Simulation summary

crystal  symmetry  system  functional  remark  result
ZnSe  -  In substituting for Zn complexed with a Se vacancy, charge +1, atom: Zn with 3 Se at 2.38 to 2.39 Å, 2.8 Å from the defect  HSE06 ΔSCF on r²SCAN geometries  such values missed their lab check, which had only other elements  Zn 2p BE shift vs. pristine crystal 0.81 eV
SiHCl2(ads) → SiCl2(ads) + H(ads) on NiSi(010) (Ni/Si termination, b < a < c)  -  -  rev-vdW-DF2  not checked against measurements  reaction energy with each species adsorbed separately -0.61 eV
CoSi2  #225  interstitial He (He_i) diffusion, on the way He takes a site of Co and pushes that atom out, under 1 bar of He, as if the solution stayed dilute and no compound formed  r²SCAN+rVV10 + harmonic transition-state theory on rescaled r²SCAN geometries and vibrations  not checked against measurements; one saddle of the network is mostly a move of host atoms, with an assumed prefactor  log₁₀ of the permeability Φ (atoms m⁻¹ s⁻¹) at 100 °C -45.2; log₁₀ of the permeability Φ (atoms m⁻¹ s⁻¹) at 400 °C -17.8; log₁₀ of the permeability Φ (atoms m⁻¹ s⁻¹) at 800 °C -5.1
amorphous Ga2O3  -  Ga atom (neighbours O at 1.81, 1.90, 1.92 and 2.03 Å; nearest metal Ga at 2.84 Å; 2.18 Å from the defect) at an O vacancy with one H 2.1 Å away (charge 0; as H on metal; the missing O was bonded to 2 Ga; the metals nearest to the vacant site are Ga at 1.2 Å, Ga at 2.2 Å, Ga at 3.2 Å, Ga at 3.5 Å and Ga at 3.5 Å)  LAK on r²SCAN geometries  not checked against measurements; a learned potential made the glass; the isotropic part lacks core polarization; this form is never the stable one in HSE06  isotropic component of the ⁶⁹Ga hyperfine coupling tensor 183 MHz; principal ⁶⁹Ga hyperfine coupling constant of smallest magnitude 167 MHz; principal ⁶⁹Ga HFCC (middle in magnitude) 170 MHz; principal ⁶⁹Ga hyperfine coupling constant of largest magnitude 211 MHz
reaction Rh(acac)(cod)* → Rh(acac)* + cod* on Rh(211) precovered with 11.2 B per nm²  -  1.78 nm² cell, acac: acetylacetonate, cod: 1,5-cyclooctadiene  rev-vdW-DF2  this method missed its lab check on clean surfaces' barriers; the barrier may be far too high, as the path may not begin at the reactant's lowest pose; DFT didn't follow the whole path  transition-state energy relative to the gas-phase reactant -2.32 eV
InGaZnO4 in the R3m structure with 11.1% V occupancy of the Zn positions (dopant density 1.4×10²¹ cm⁻³)  -  crystal with Ga and Zn in separate layers, periodic array of neutral dopants, at the undoped r2SCAN lattice, no spin-orbit coupling  r2SCAN meta-GGA  not checked against measurements  M_rms·V_cell for dopant scattering of electrons (q = 0.73 Å⁻¹, states 1.51 eV from Ec) 25 eV Å³
MoCl4 adsorbed on Si-terminated Mo3Si(110) precovered with 14.8 H per nm²  -  1.35 nm² cell  rev-vdW-DF2  this method missed its lab check on clean surfaces; an adsorbed state may be short-lived  adsorption energy E_ads (negative = bound) -2.96 eV
amorphous In-Zn oxide (In:Zn = 1:5)  -  Zn atom (bonded to 4 O; 3.56 Å from the defect) at an O vacancy (charge +2; the missing O was bonded to 2 In and 2 Zn; nearest metals Zn at 2.0 Å, In at 2.4 Å, Zn at 2.6 Å, In at 2.9 Å and Zn at 3.3 Å)  HSE06 on r²SCAN geometries  such values missed their lab check; a learned potential made the glass  zinc-67 quadrupolar coupling C_Q 10.8 MHz